M06 gives Bi1 Nb2 O8 Sb1 [Cm, monoclinic] (2/2 SL) a median photon energy of the optical transitions of 7.915 eV. r2SCAN predicts that Rh1 Ti4 Zn1 [P4/mmm, tetragonal] (1/1 SL) has a formation energy per atom of -0.44 eV per atom. PBEsol gives Cu4 Gd1 Sc1 [Pmma, orthorhombic] (1/1 SL) an average distance from Sc to its 16 nearest neighbors of 3.033 Å. r2SCAN predicts that Ge3 S1 Se1 Te1 [Imm2, orthorhombic] has an atomic volume of 24.2 Å³ per atom.